When the oxidation of the Si–Si bond in the silicon cluster model Si(SiH3)3-SiH3 by HO2⁻ in aqueous solution (3 extra explicit H2O, [etchant] = 1 M, multistep oxidation pathway) is calculated with r2SCAN-D4/SMD//B3LYP-D4 (remark: this method missed its lab check; a structure keeps a stray imaginary mode), the Gibbs energy change ΔG for forming the prereaction complex from the separated reactants at 25 °C is 23.9 kJ mol⁻¹.
We ran ωB97M-V/C-PCM//B3LYP-D4 on cleavage of the Si–O bond in Si(OSiH3)2(CH3)-OSiH3, a molecular model of low-k organosilicate glass, by aqueous HF + H3O⁺ (1 M pre-complexed etchant, +3 explicit H2O, direct reaction, no adduct formed) (remark: this method missed its lab check) and found that its Gibbs energy change ΔG for forming the prereaction complex from the separated reactants at 25 °C is 34.1 kJ mol⁻¹, its G_rel of the TS (Si–F formation + Si–O scission + 3 H transfers, 25 °C, zero at isolated reactants) is 94.8 kJ mol⁻¹ and its product-complex free energy at 25 °C, referenced to the free reactants is 25.6 kJ mol⁻¹.
When wet-chemical oxidation by aqueous HO2⁻ of the Ge-H bond in Ge(GeH3)3-H (cluster model for germanium) (single-step oxidation in 1 M etchant, 3 extra water molecules treated explicitly) is calculated with r2SCAN-D4/SMD//B3LYP-D4 (remark: this method missed its lab check), the Gibbs energy change ΔG for forming the prereaction complex from the separated reactants at 25 °C is 15.7 kJ mol⁻¹, the Gibbs energy at 25 °C of the activated complex (forming Ge···O and H···O, breaking Ge···H and O···O) minus that of the isolated reactants is 68.6 kJ mol⁻¹ and the product-complex free energy at 25 °C, referenced to the free reactants is -334.6 kJ mol⁻¹.
When water attack facilitated by H2SO4(aq) on the SiN_x model cluster Si(NH2)3-N(SiH3)2 with rupture of the Si–N bond (reactants plus 3 explicit H2O, preformed etchant complex conc. 1 M, associative mechanism) is calculated with r2SCAN-D4/SMD//B3LYP-D4 (remark: this method missed its lab check), the Gibbs energy change ΔG for forming the prereaction complex from the separated reactants at 25 °C is -26.3 kJ mol⁻¹, the Gibbs free energy of the first transition state (Si-O bond formation) relative to the separated reactants at 25 °C is -13.8 kJ mol⁻¹, the Gibbs free energy of the first intermediate (adduct) relative to the separated reactants at 25 °C is -41.2 kJ mol⁻¹, the ΔG of the second intermediate vs. separated reactants (adduct, 25 °C) is -94.0 kJ mol⁻¹, the Gibbs energy ΔG of transition state 3 (hydrogen transfer step) with respect to infinitely separated reactants at 25 °C is -47.8 kJ mol⁻¹ and the free energy of adduct intermediate IM3 with respect to the isolated reactants at 25 °C is -45.2 kJ mol⁻¹.
When the aqueous cleavage of the Si-C bond of SiF3-CH3 (a cluster model of a low-k organosilicate) by OH⁻ (1 further explicit water, etchant at 1 mol/L, associative path) is calculated with r2SCAN-D4/SMD//B3LYP-D4 (remark: this method missed its lab check; with so few waters the separated reactants lie too high, so the etchant seems too reactive), the Gibbs energy change ΔG for forming the prereaction complex from the separated reactants at 25 °C is 27.4 kJ mol⁻¹, the free energy of TS1 (Si–O formation with H transfer) relative to the isolated reactants at 25 °C is 30.3 kJ mol⁻¹, the relative Gibbs energy of the intermediate adduct (25 °C, separated reactants taken as zero) is -70.0 kJ mol⁻¹, the Gibbs energy of the second transition state relative to the separated reactants (Si-O forms, Si-C breaks and H transfer, 25 °C) is 59.8 kJ/mol and the product-complex free energy at 25 °C, referenced to the free reactants is -177.6 kJ mol⁻¹.
When the aqueous oxidation of the Si-H bond of SiH(GeH3)2-H (a cluster model of SiGe) by H2O2 (3 further explicit waters, etchant at 1 mol/L, multistep oxidation) is calculated with LC-ωPBE-D3(BJ)/SMD//B3LYP-D4 (remark: this method missed its lab check), the Gibbs energy change ΔG for forming the prereaction complex from the separated reactants at 25 °C is 26.8 kJ mol⁻¹, the relative Gibbs energy of the intermediate adduct (25 °C, separated reactants taken as zero) is 109.4 kJ mol⁻¹, the relative free energy ΔG of transition state 2 (H–O formation with rupture of Si–H and O–O) at 25 °C with the separated reactants taken as zero is 166.0 kJ mol⁻¹ and the product-complex free energy at 25 °C, referenced to the free reactants is -392.6 kJ mol⁻¹.
When the aqueous oxidation of the Si-Si bond of SiH2(OH)-Si(SiH3)3 (a cluster model of silicon) by peracetic acid (3 further explicit waters, etchant at 1 mol/L, multistep oxidation) is calculated with ωB97M-V/SMD//B3LYP-D4 (remark: this method missed its lab check), the Gibbs energy change ΔG for forming the prereaction complex from the separated reactants at 25 °C is 21.5 kJ mol⁻¹, the relative Gibbs energy of the intermediate adduct (25 °C, separated reactants taken as zero) is 67.1 kJ mol⁻¹, the free energy of the second transition state (formation of the Si-O bond with cleavage of the Si-Si and O-O bonds) with respect to the isolated reactants at 25 °C is 77.7 kJ mol⁻¹ and the product-complex free energy at 25 °C, referenced to the free reactants is -487.7 kJ mol⁻¹.
When the aqueous oxidation of the Si-Si bond of Si(SiH3)2(OH)-SiH3 (a cluster model of silicon) by HO2⁻ (4 further explicit waters, etchant at 1 mol/L, multistep oxidation) is calculated with r2SCAN-D4/SMD//B3LYP-D4 (remark: this method missed its lab check), the Gibbs energy change ΔG for forming the prereaction complex from the separated reactants at 25 °C is -21.0 kJ mol⁻¹, the Gibbs free energy of the first transition state (Si-O bond formation) relative to the separated reactants at 25 °C is 18.8 kJ mol⁻¹, the relative Gibbs energy of the intermediate adduct (25 °C, separated reactants taken as zero) is -3.1 kJ mol⁻¹, the relative Gibbs energy of TS2 at 25 °C (forming Si-O, breaking Si-Si and O-O, transferring H, separated reactants = 0) is -10.6 kJ mol⁻¹ and the product-complex free energy at 25 °C, referenced to the free reactants is -520.7 kJ mol⁻¹.
When Al–O hydrolysis (cluster: Al(OH)2(H2O)-OAl(OH)2(H2O), model for: Al2O3, reagent and solvent: water) (pure-water hydrolysis, 3 explicit water molecules added) is calculated with DLPNO-CCSD(T)/CBS//B3LYP-D4 plus ωB97M-V/SMD solvation (remark: this method missed its lab check; includes the metal's uptake of water; the metal may hold too few waters; forms with a further bridge, which can be much lower, were left out), the Gibbs energy change ΔG for forming the prereaction complex from the separated reactants at 25 °C is -7.3 kJ mol⁻¹, the Gibbs energy of activation Δ‡G from separated reactants (aluminum–oxygen bond cleavage, T = 25 °C) is 31.1 kJ mol⁻¹ and the product-complex free energy at 25 °C, referenced to the free reactants is 9.8 kJ mol⁻¹.
We ran LC-ωPBE-D3(BJ)/SMD//B3LYP-D4 on the aqueous cleavage of the Zr-N bond of Zr(OH)3-NH2 (a cluster model of the oxidised surface of a nitride of Zr) by HF with H3O⁺ (3 further explicit waters, etchant at 1 mol/L, its parts already together, a path on which the metal first binds the new group) (remark: this method missed its lab check; includes the metal's uptake of water; the metal may hold too few waters) and found that its Gibbs energy change ΔG for forming the prereaction complex from the separated reactants at 25 °C is -158.9 kJ mol⁻¹, its Gibbs free energy of the first transition state (Zr-F bond formation) relative to the separated reactants at 25 °C is -110.5 kJ mol⁻¹, its relative Gibbs energy ΔG of the intermediate (bond uncleaved, incoming non-water group bound to the metal, 25 °C, separated reactants as zero) is -182.5 kJ mol⁻¹, its Gibbs free energy change ΔG on going from the separated reactants to the second TS (Zr–N scission) at 25 °C is -137.9 kJ mol⁻¹ and its product-complex free energy at 25 °C, referenced to the free reactants is -192.7 kJ mol⁻¹.
When Y–O hydrolysis (cluster: Y(OH)2(H2O)-OY(OH)2(H2O), model for: Y2O3, reagent and solvent: water) (pure-water hydrolysis, 3 explicit water molecules added) is calculated with LC-ωPBE-D3(BJ)/SMD//B3LYP-D4 (remark: this method missed its lab check; includes the metal's uptake of water; the metal may hold too few waters; forms with a further bridge, which can be much lower, were left out), the Gibbs energy change ΔG for forming the prereaction complex from the separated reactants at 25 °C is -40.4 kJ mol⁻¹ and the product-complex free energy at 25 °C, referenced to the free reactants is -5.3 kJ mol⁻¹.
We ran PBE0-D3(BJ)/SMD//B3LYP-D4 on the aqueous cleavage of the Ge-O bond of Ge(OH)2F-OSiH3 (a cluster model of SiGe's oxide) by H2O2 (keeping its O-O bond) (plus 3 explicit H2O, etchant conc. 1 M, proceeding associatively) (remark: this method missed its lab check) and found that its Gibbs energy change ΔG for forming the prereaction complex from the separated reactants at 25 °C is 16.3 kJ mol⁻¹, its free energy of TS1 (Ge–O formation with H transfer) relative to the isolated reactants at 25 °C is 32.4 kJ mol⁻¹, its Gibbs free energy of the first intermediate (adduct) relative to the separated reactants at 25 °C is 23.9 kJ mol⁻¹, its Gibbs free energy of the second transition state (H transfer) relative to the separated reactants at 25 °C is 39.3 kJ mol⁻¹, its ΔG of the second intermediate vs. separated reactants (adduct, 25 °C) is 39.4 kJ mol⁻¹ and its G_rel of the 3rd TS (Ge-O bond-breaking step, T = 25 °C, zero at isolated reactants) is 49.5 kJ mol⁻¹.
We ran r2SCAN-D4/SMD//B3LYP-D4 on the aqueous oxidation of the Si-H bond of Si(SiH3)(NH2)(OH)-H (a cluster model of silicon with nitrogen) by HO2⁻ (3 extra explicit H2O, [etchant] = 1 M, multistep oxidation pathway) (remark: this method missed its lab check) and found that its Gibbs energy change ΔG for forming the prereaction complex from the separated reactants at 25 °C is -10.0 kJ mol⁻¹, its Gibbs free energy of the first transition state (Si-O bond formation) relative to the separated reactants at 25 °C is 17.3 kJ mol⁻¹, its relative Gibbs energy of the intermediate adduct (25 °C, separated reactants taken as zero) is -0.9 kJ mol⁻¹, its ΔG‡ of TS2 for H transfer with O–H formation, Si–H cleavage and O–O cleavage at 25 °C, measured from the separated reactants is 0.7 kJ mol⁻¹ and its product-complex free energy at 25 °C, referenced to the free reactants is -449.5 kJ mol⁻¹.
When the aqueous cleavage of the Si-H bond of Si(OH)-H on an edge of a ten-atom cage cut from silicon and capped with H, as on a (100) face (a cluster model of silicon) by F⁻ (3 further explicit waters, etchant at 1 mol/L, associative path) is calculated with PBE0-D3(BJ)/SMD//B3LYP-D4 (remark: this method missed its lab check), the Gibbs energy change ΔG for forming the prereaction complex from the separated reactants at 25 °C is 14.8 kJ mol⁻¹, the relative Gibbs energy of the intermediate adduct (25 °C, separated reactants taken as zero) is 29.2 kJ mol⁻¹, the Gibbs free energy of TS2 (Si–H cleavage and 2 H transfers) relative to the separated reactants at 25 °C is 80.1 kJ mol⁻¹ and the product-complex free energy at 25 °C, referenced to the free reactants is -38.2 kJ mol⁻¹.
When the aqueous cleavage of the Si-Si bond of SiF-Si under the dimer of a nine-atom cage cut from Si(100) and capped with H (a cluster model of silicon) by HF (plus 3 explicit H2O, etchant conc. 1 M, proceeding associatively) is calculated with PBE0-D3(BJ)/SMD//B3LYP-D4 (remark: this method missed its lab check), the Gibbs energy change ΔG for forming the prereaction complex from the separated reactants at 25 °C is 30.1 kJ mol⁻¹, the free energy of TS1 (Si–F formation with H transfer) relative to the isolated reactants at 25 °C is 57.5 kJ mol⁻¹, the relative Gibbs energy of the intermediate adduct (25 °C, separated reactants taken as zero) is 51.4 kJ mol⁻¹, the relative Gibbs free energy of transition state 2 at 25 °C (Si–Si bond cleavage and H transfer, separated reactants taken as zero) is 89.7 kJ mol⁻¹ and the product-complex free energy at 25 °C, referenced to the free reactants is -42.3 kJ mol⁻¹.
We ran ωB97M-V/SMD//B3LYP-D4 on Si-Si bond oxidation by peracetic acid in water (Si cluster model SiH2(OH)-Si(OH)3) (3 extra explicit H2O, [etchant] = 1 M, multistep oxidation pathway) (remark: this method missed its lab check) and found that its Gibbs energy change ΔG for forming the prereaction complex from the separated reactants at 25 °C is 9.8 kJ mol⁻¹, its Gibbs free energy of the first transition state (Si-O bond formation) relative to the separated reactants at 25 °C is 75.1 kJ mol⁻¹, its intermediate Gibbs free energy w.r.t. reactants at infinite separation (unbroken bond, 25 °C) is 63.9 kJ mol⁻¹, its free energy of the second transition state (formation of the Si-O bond with cleavage of the Si-Si and O-O bonds) with respect to the isolated reactants at 25 °C is 66.9 kJ mol⁻¹ and its product-complex free energy at 25 °C, referenced to the free reactants is -580.1 kJ mol⁻¹.
We ran ωB97M-V/C-PCM//B3LYP-D4 on aqueous acid attack by H3O⁺ on cluster-modeled SiBN (Si(NH2)3-NHBH2) with hydrolytic Si-N bond rupture (plus 3 explicit H2O, etchant conc. 1 M, proceeding associatively) (remark: this method missed its lab check) and found that its Gibbs energy change ΔG for forming the prereaction complex from the separated reactants at 25 °C is -22.6 kJ mol⁻¹, its Gibbs free energy of the first transition state (Si-O bond formation) relative to the separated reactants at 25 °C is -1.6 kJ mol⁻¹, its Gibbs free energy of the first intermediate (adduct) relative to the separated reactants at 25 °C is -28.4 kJ mol⁻¹, its TS2 free energy vs. free reactants (3 H transfers, 25 °C) is -0.1 kJ mol⁻¹, its ΔG of the second intermediate vs. separated reactants (adduct, 25 °C) is -81.5 kJ mol⁻¹ and its ΔG‡(TS3) relative to separated reactants (Si–O formation + 2 H transfers, 25 °C) is -16.7 kJ mol⁻¹.
We ran LC-ωPBE-D3(BJ)/SMD//B3LYP-D4 on aqueous-phase hydrolytic Si–Cl bond scission facilitated by HF in the Si(SiH3)3–Cl cluster representing a halogen-etched Si surface (plus 3 explicit H2O, etchant conc. 1 M, proceeding associatively) (remark: this method missed its lab check) and found that its Gibbs energy change ΔG for forming the prereaction complex from the separated reactants at 25 °C is 29.1 kJ mol⁻¹, its relative Gibbs energy of the intermediate adduct (25 °C, separated reactants taken as zero) is 34.6 kJ mol⁻¹, its G_rel of transition state 2 (H transfer and Si–Cl bond rupture, 25 °C, zero at the isolated reactants) is 35.6 kJ mol⁻¹ and its product-complex free energy at 25 °C, referenced to the free reactants is 24.6 kJ mol⁻¹.
We ran ωB97M-V/SMD//B3LYP-D4 on Si-O hydrolysis of Si(OH)3-OZr(OH)3(aq) by H2O (Zr silicate cluster) (in neat water with 3 additional explicit waters, associative route) (remark: this method missed its lab check; includes the metal's uptake of water; the metal may hold too few waters; forms with a further bridge, which can be much lower, were left out) and found that its Gibbs energy change ΔG for forming the prereaction complex from the separated reactants at 25 °C is -41.7 kJ mol⁻¹, its free energy of TS1 (Si–O formation with H transfer) relative to the isolated reactants at 25 °C is 36.0 kJ mol⁻¹, its relative Gibbs energy of the intermediate adduct (25 °C, separated reactants taken as zero) is 5.2 kJ mol⁻¹, its Gibbs free energy change ΔG on going from the separated reactants to the second TS (Si–O scission) at 25 °C is 19.3 kJ mol⁻¹ and its product-complex free energy at 25 °C, referenced to the free reactants is -15.3 kJ mol⁻¹.
When the F⁻-assisted Si–O hydrolysis step in the aqueous etching of SiO2 (modeled by the Si(OSiH3)F2-OSiH3 cluster) (plus 3 explicit H2O, etchant conc. 1 M, proceeding associatively) is calculated with ωB97M-V/C-PCM//B3LYP-D4 (remark: this method missed its lab check), the Gibbs energy change ΔG for forming the prereaction complex from the separated reactants at 25 °C is 23.7 kJ mol⁻¹, the Gibbs free energy of the first transition state (Si-O bond formation) relative to the separated reactants at 25 °C is 41.5 kJ mol⁻¹, the Gibbs free energy of the first intermediate (adduct) relative to the separated reactants at 25 °C is 6.2 kJ mol⁻¹, the Gibbs free energy of the second transition state (H transfer) relative to the separated reactants at 25 °C is 21.0 kJ mol⁻¹, the ΔG of the second intermediate vs. separated reactants (adduct, 25 °C) is 8.1 kJ mol⁻¹ and the Gibbs free energy of TS3 (Si-O bond cleavage and H transfer) relative to the separated reactants at 25 °C is 38.8 kJ mol⁻¹.
When the aqueous cleavage of the Si-F bond of Si(OSiH3)(OH)2-F (a cluster model of fluorinated SiO2) by water (3 further explicit waters, in pure water, associative path) is calculated with ωB97M-V/C-PCM//B3LYP-D4 (remark: this method missed its lab check), the Gibbs energy change ΔG for forming the prereaction complex from the separated reactants at 25 °C is 10.5 kJ mol⁻¹, the Gibbs free energy of the first transition state (Si-O bond formation) relative to the separated reactants at 25 °C is 39.3 kJ mol⁻¹, the Gibbs free energy of the first intermediate (adduct) relative to the separated reactants at 25 °C is 32.9 kJ mol⁻¹, the Gibbs free energy of the second transition state (H transfer) relative to the separated reactants at 25 °C is 54.4 kJ mol⁻¹, the ΔG of the second intermediate vs. separated reactants (adduct, 25 °C) is 53.4 kJ mol⁻¹ and the G_rel of the 3rd TS (Si-F bond-breaking step, T = 25 °C, zero at isolated reactants) is 78.2 kJ mol⁻¹.
When the H3O⁺-assisted cleavage of the Si–N bond of SiF3-NHSiH3 (a Si3N4 model cluster) by HF in water (reactants plus 3 explicit H2O, preformed etchant complex conc. 1 M, associative mechanism) is calculated with LC-ωPBE-D3(BJ)/SMD//B3LYP-D4 (remark: this method missed its lab check), the Gibbs energy change ΔG for forming the prereaction complex from the separated reactants at 25 °C is 25.8 kJ mol⁻¹, the Gibbs free energy of the first intermediate (adduct) relative to the separated reactants at 25 °C is 28.3 kJ mol⁻¹ and the ΔG of the second intermediate vs. separated reactants (adduct, 25 °C) is -26.0 kJ mol⁻¹.
When the aqueous oxidation of the Si-As bond of SiH2(OH)-AsH2 (a cluster model of arsenic-doped silicon) by peracetic acid (3 extra explicit H2O, [etchant] = 1 M, multistep oxidation pathway) is calculated with ωB97M-V/SMD//B3LYP-D4 (remark: this method missed its lab check), the Gibbs energy change ΔG for forming the prereaction complex from the separated reactants at 25 °C is 18.9 kJ mol⁻¹, the Gibbs energy of the first transition state relative to the separated reactants (As-O forms and O-O breaks, 25 °C) is 93.5 kJ/mol, the Gibbs energy of the first intermediate relative to the separated reactants (with the bond whole after the oxidant has split, 25 °C) is -235.9 kJ/mol, the G(TS2) − ΣG(isolated reactants) for the Si–O bond-forming step at 25 °C is -221.1 kJ mol⁻¹, the Gibbs energy of the second intermediate relative to the separated reactants (adduct after the oxidant has split, 25 °C) is -251.5 kJ/mol and the G_rel of the 3rd TS (Si-As bond-breaking step, T = 25 °C, zero at isolated reactants) is -235.8 kJ mol⁻¹.
We ran ωB97M-V/C-PCM//B3LYP-D4 on the [B(OH)2F-OSiH3]⁻ + OH⁻ reaction (B–O bond cleavage, aqueous, cluster model of borosilicate glass) (3 more waters included explicitly, 1 mol dm⁻³ etchant, proceeds dissociatively) (remark: this method missed its lab check; continuum solvation is poor at so high a charge) and found that its Gibbs energy change ΔG for forming the prereaction complex from the separated reactants at 25 °C is 26.1 kJ mol⁻¹, its Gibbs energy of the first transition state relative to the separated reactants (B-O breaks, 25 °C) is 74.0 kJ/mol, its free energy of the bond-cleaved intermediate (no replacement group bound) with respect to the isolated reactants at 25 °C is 32.7 kJ mol⁻¹, its Gibbs free energy change from the free reactants to the second transition state (formation of the B–O bond and 2 hydrogen transfers) at 25 °C is 72.0 kJ mol⁻¹ and its product-complex free energy at 25 °C, referenced to the free reactants is 3.7 kJ mol⁻¹.